First-principles data

| Compound | Case | Method | Remark | Energy of the molecule beside the bond before it reacts (relative to the free gas and the empty glass) [eV] |
|---|---|---|---|---|
| organosilicate glass (SiCOH) with CH2 as a quarter of its bridges (modelled as Si32C16O48H32) | reaction Si-O + CH3OH → Si-OCH3 + H-O of one molecule with one Si-O bond, at one 1.64 Å bond picked for a low transition state, with the attacked Si bonded to 3 O and 1 C, and the leaving O to 2 Si at an angle of 131° to the bond | r²SCAN on r²SCAN+rVV10 geometries | not checked against measurements; the glass is a bond-switching model | -0.31 |
| a-SiC:H (42 at.% H, Si40C44H60) | reaction Si-CH3 + HBr → Si-Br + CH4 of one molecule with one Si-CH3 bond, at one 1.89 Å bond picked for a low product, with the attacked Si bonded to 4 C, and the leaving C to 3 H and 1 Si at angles of 104°, 109° and 122° to the bond | rev-vdW-DF2 on r²SCAN+rVV10 geometries | not checked against measurements; the glass is a bond-switching model | -0.27 |
| non-crystalline GeSe | reaction Ge-Ge + HF → Ge-F + H-Ge of one molecule with one Ge-Ge bond, at one 2.62 Å bond picked for a low transition state, with the attacked Ge bonded to 2 Se and 2 Ge, and the leaving Ge to 1 Se and 2 Ge at angles of 81° and 101° to the bond | r²SCAN on r²SCAN+rVV10 geometries | not checked against measurements; a learned potential made the glass | 0.37 |
| borosilicate glass with a 4:15 molar ratio of boron to silicon (model composition Si30B8O72) | reaction Si-O + NH3 → Si-NH2 + H-O of one molecule with one Si-O bond, at one 1.63 Å bond picked for a low transition state and for a low product, with the attacked Si bonded to 4 O, and the leaving O to 1 B and 1 Si at an angle of 137° to the bond | rev-vdW-DF2 on r²SCAN+rVV10 geometries | not checked against measurements; the glass is a bond-switching model | -0.20 |
| a-SiOCN containing 11 at.% H (Si40O40N18C10H14 cell) | reaction Si-C + H2S → Si-SH + H-C of one molecule with one Si-C bond, at one 1.86 Å bond picked as typical, with the attacked Si bonded to 2 O, 1 N and 1 C, and the leaving C to 2 H and 2 Si at angles of 109°, 110° and 112° to the bond | r²SCAN+rVV10 | not checked against measurements; the glass is a bond-switching model | -0.64 |
| non-crystalline HfSiO4 | reaction Si-O + HBr → Si-Br + H-O of one molecule with one Si-O bond, at one 1.61 Å bond picked for a low transition state, with the attacked Si bonded to 4 O, and the leaving O to 1 Si and 1 Hf at an angle of 109° to the bond | r²SCAN+rVV10 | not checked against measurements; a learned potential made the glass; other bonds change too; the search is unsure in glasses with a metal; the molecule is no longer intact at the start | -0.27 |
| non-crystalline GeS2 | reaction S-S + HBr → S-Br + H-S of one molecule with one S-S bond, at one 2.06 Å bond picked for a low product, with the attacked S bonded to 1 S and 1 Ge, and the leaving S to 1 S and 1 Ge at an angle of 114° to the bond | r²SCAN on r²SCAN+rVV10 geometries | not checked against measurements; a learned potential made the glass | -0.23 |
| non-crystalline Hf2Si2O5N2 | reaction Si-N + H2 → Si-H + H-N of one molecule with one Si-N bond, at one 1.71 Å bond picked for a low transition state, with the attacked Si bonded to 2 O and 2 N, and the leaving N to 1 Si and 3 Hf at angles of 84°, 123° and 134° to the bond | rev-vdW-DF2 on r²SCAN+rVV10 geometries | not checked against measurements; a learned potential made the glass; the search is unsure in glasses with a metal | 0.14 |
| phosphosilicate glass with one P to eight Si (modelled as Si32P4O74) | reaction P-O + H2S → P-SH + H-O of one molecule with one P-O bond, at one 1.58 Å bond picked for a low transition state, with the attacked P bonded to 4 O, and the leaving O to 1 P and 1 Si at an angle of 143° to the bond | r²SCAN+rVV10 | not checked against measurements; the glass is a bond-switching model | -0.45 |
| organosilicate glass (SiCOH) with one methyl group to each Si (modelled as Si22C22O33H66) | reaction Si-O + CH3OH → Si-OCH3 + H-O of one molecule with one Si-O bond, at one 1.64 Å bond picked for a low transition state, with the attacked Si bonded to 3 O and 1 C, and the leaving O to 2 Si at an angle of 127° to the bond | r²SCAN on r²SCAN+rVV10 geometries | not checked against measurements; the glass is a bond-switching model | -0.29 |